Simulation summary

## SnP<sub>2</sub>S<sub>6</sub>, sheet
HSE06 results
calculated band gap: 2.29 eV

## NbWS<sub>4</sub>, sheet
GFN1-xTB (tight binding) results
density of states within about 0.2 eV of the Fermi level: 0.783 states/eV per atom